Within r²SCAN, the N_{O}-Hᵢ associate in quartz-type germanium dioxide (charge 0, C1 symmetry, atom: the defect's N, with 1 H and 2 Ge as neighbours) is found to have a largest wavenumber from the one-atom partial Hessian (rest of the lattice frozen) of 990 1/cm, a single-atom vibrational frequency along the axis of intermediate stiffness with all other atoms frozen of 890 1/cm and an Einstein wavenumber along the softest principal axis (all other atoms fixed) of 380 1/cm. Within r2SCAN+rVV10//rev-vdW-DF2, dissociation of adsorbed Ti(CH₃)Cl₃ into Ti(CH₂)Cl₃* and H* on Al-terminated Al₃Ti(110) bearing 5.7 C₂H₅ per nm² (surface cell area 1.4 nm²) (remark: the same calculation in rev-vdW-DF2 missed its lab check on clean surfaces' barriers; an adsorbed state may be short-lived; the layer rearranges into a higher form than its reference, and a lower one may exist; a lower path may have been missed) is found to have an activation energy from the adsorbed reactant of 1.95 eV. An isolated 1.21 nm thick (100) slab of Ni (nickel) (Fm3̄m, #225) (7-layer slab) was studied in PBEsol, where its relaxed interlayer spacing d_1,2 (layers numbered from the top) equals 1.673 angstrom, its relaxed interlayer spacing d_2,3 (layers numbered from the top) equals 1.743 angstrom and its relaxed interlayer spacing d_3,4 (layers numbered from the top) equals 1.737 angstrom. The band of the bend of SiH bonded to three Si (4 modes per cell) beside the reacting site before the step Ge2H6(g) → GeH3* + GeH3* (at two bonded surface atoms (bare Si and bare Ge)) on otherwise H-covered Si(110) (1.3 nm² cell) was studied in rev-vdW-DF2, where its intensity-weighted band center in the harmonic approximation equals 603 1/cm. Within r²SCAN, an O dangling bond (backed by one Si) near the interface of SiO2 on the polar faces of 4H-SiC (3.3 Å into the amorphous SiO2 from interface 1, the Si face, (0001), of 4H-SiC against SiO2, total charge +1, reaction: among the atoms of O-H + H on an anion, a step that breaks Si-C, O-H and O-H and forms C-H and O-H) (remark: one path at one site in one model; an end point may not be fully relaxed; the same calculation in HSE06 missed its lab check) is found to have an initial-state total energy relative to the neutral dangling bond plus H₂ in the gas phase plus a hole at the 4H-SiC valence-band top of -3.89 eV. The S_{O} defect in monoclinic zirconia (P2₁/c, #14) (charge +3, spin 1/2, on the O site with 3 Zr at a mean 2.09 Å, about C1 symmetry, nucleus: O with 4 Zr at 2.12 to 2.31 Å, 2.89 Å from the atom with the most spin) was studied in HSE06 (remark: this charge is never the stable one), where its ¹⁷O isotropic hyperfine coupling constant equals -5.92 MHz, its ¹⁷O dipolar hyperfine coupling T (A∥ = a_iso + 2T) equals -3.78 MHz, its ¹⁷O CQ equals -0.68 MHz, its η_EFG equals 0.83, its local spin population from Voronoi analysis equals 0.024 electrons and its PAW-sphere s spin population of the atom equals 0.001 electrons. Within rev-vdW-DF2, the band of the C-H stretch of CH bonded to two C and Ir (the lower in wavenumber of 2 such; one mode per cell) at the reacting site after the step RuCp2 → Ru(C5H5)* + C5H5* on Ir(111) (clean) (cell area 1.0 nm²) (remark: the product may have lower forms) is found to have a mean bond distance of the stretching bonds of 1.099 angstrom. The band of the symmetric Si-Cl stretch of Cl bonded to Si (mixed with the motion of the slab's own bonds; one mode per cell) at the reacting site after the step O-H* + SiCl4 → O-SiCl3* + HCl on hydroxylated α-Al₂O₃(0001) surface with 15.3 bridging OH groups per nm² (cell area 1.4 nm²) was studied in r2SCAN+rVV10 (remark: the product may have lower forms; less sure, as it couples to atoms that were held), where its relative contribution of the named vibration to the band equals 56 %. The Pt_{Sc} defect in Al₇ScN₈ (Cm, #8) (ordered compound, μi set to the pure elements) was studied in HSE06 (remark: a hybrid suits this metal reservoir poorly; not checked against measurements), where its defect formation energy at mid-gap equals 7.58 eV, its defect charge state q (EF at midgap) equals 0.00 e, its formation energy E_f of the defect with charge +3 for a Fermi level at the top of the valence band equals 4.47 eV, its formation energy E_f of the defect with charge +2 for a Fermi level at the top of the valence band equals 4.74 eV, its formation energy E_f of the defect with charge +1 for a Fermi level at the top of the valence band equals 5.74 eV and its formation energy E_f of the defect with charge 0 for a Fermi level at the top of the valence band equals 7.58 eV. An O atom (bonded to 2 In and 1 Ga; 2.96 Å from the defect) at interstitial H (charge -1; as H on metal; nearest metals Ga at 1.7 Å, In at 2.3 Å, Ga at 2.9 Å, Ga at 3.2 Å and In at 3.3 Å) in amorphous In-Ga oxide (In:Ga = 3:1) was studied in r²SCAN (remark: such values missed their lab check; a learned potential made the glass; usually not the lowest form at this charge), where its electric quadrupole coupling constant C_Q of the O-17 nucleus equals 4.95 MHz and its quadrupolar asymmetry equals 0.34. The band of the antisymmetric Si-C stretch of CH3 bonded to Si (mixed with the rock of CH3 bonded to Si; 2 modes per cell) at the reacting site after the step O-H* + SiMe3(NMe2) → O-SiMe3* + HNMe2 on hydroxyl-terminated monoclinic HfO₂(1̄11) with 2.3 terminal and 2.3 bridged OH per nm² (cell area 1.3 nm²) was studied in rev-vdW-DF2 (remark: not checked against measurements; the product may have lower forms), where its IIR per cell (E ⊥ surface) equals 0.3 km/mol. Within HSE06 on r2SCAN geometries, Al-doped GaP (F-43m, 7.7×10²⁰ cm⁻³, 3.12% of Ga sites substituted) (periodic neutral impurities, r2SCAN lattice of the undoped host, spin-orbit coupling neglected) (remark: not checked against measurements) is found to have a height of the L valley above the bottom of the conduction band in the pure host of 0.240 eV, a dopant-induced change in the L-valley offset from the conduction band edge of 0.021 eV, a position of the Γ conduction-band minimum relative to Ec before doping of 0.508 eV and a doping shift ΔEΓ − ΔEc of the CB valley at Γ relative to the band edge of 0.046 eV.